Computed values

With r²SCAN, we obtain for Fe₂Pt₃Rh₃ in Pmmm a D(EF) with spin-orbit interaction of 0.58 per eV per atom and a cohesive energy Ec including the spin-orbit interaction of 5.29 eV/atom.
Calculations on AgBa₂Pt₂ in Immm with r²SCAN yield an absorptive part of the interband relative permittivity at 0.5 eV of 18, an absorptive part of the interband relative permittivity at 0.75 eV of 24, an absorptive part of the interband relative permittivity at 1 eV of 20, an absorptive part of the interband relative permittivity at 1.25 eV of 12, an absorptive part of the interband relative permittivity at 1.5 eV of 9.9 and an absorptive part of the interband relative permittivity at 2 eV of 14.
With r²SCAN, we obtain for Ba₂CsO₆Re in R-3 an electron density-of-states effective mass of 2.8 m₀, a NC (300 K) of 1.2e+20 cm^-3, an energy separation to the next conduction band of 0.24 eV, a hole mass of 3.0 m₀, a hole DOS mass mdh of 6.3 m₀ and a Nv at 300 K of 4e+20 cm^-3.
Calculations on CaGa₂IrRh in I-4m2 with r²SCAN yield a worst-axis resistivity scaling figure of merit ρ0 × λ of 51.7 ×10⁻¹⁶ Ω m².
Calculations on Au₆CaIn₅ in C2/m with r²SCAN yield a CIE 1976 lightness of 89, an a* of 0.00, a b* of 2 and a chroma C* of 2.
Calculations on AgBaRhSn₂ in I-4m2 with r²SCAN yield an electric field gradient Vzz at Ba of -3.61 ×10²¹ V/m², a ηQ(Ba) of 0.00, a magnitude of the Ba quadrupole coupling constant of 20.6 MHz, a maximum barium nuclear quadrupole resonance (NQR) frequency of 10.3 MHz, an electric field gradient Vzz at Ag of 2.77 ×10²¹ V/m² and a ηQ(Ag) of 0.00.
With r²SCAN, we obtain for CsRb2KSb2O5 in Cm a hole eff. mass (9° from [10−1]) of 2.3 m₀, a hole eff. mass (5° from [101]) of 4.4 m₀ and a hole effective mass along [010] of 9.7 m₀.
With r²SCAN, we obtain for ScNiSi2 in Cmcm a 400–700 nm absorption cross section per volume of a sphere in water in the small-particle limit of 14 μm²/μm³ and a 700–1350 nm absorption cross section per volume of a sphere in water in the small-particle limit of 7.0 μm²/μm³.
With r2SCAN+U, we obtain for Tl3UF7 in Cm a net magnetic moment μ of 0.2 μB/atom.
Calculations on K3Sr2USe6 in C2/m with r2SCAN+rVV10 yield a net magnetic moment μ of 0.0 μB/atom.
Calculations on CaNaP₂Pt₂ in Pmc2₁ with r²SCAN yield an average imaginary part of the interband relative permittivity (800–2500 nm) of 6.7.
Calculations on AgBiS₄Sn₂ in P2/m with r²SCAN yield a band center ε_5s − EF of occupied Sn states of -5.97 eV, a number of 5p electrons per tin atom in filled states of 1.6, a number of 3p electrons per sulfur atom in filled states of 4.7 and a band center ε_3p − EF of occupied S states of -3.60 eV.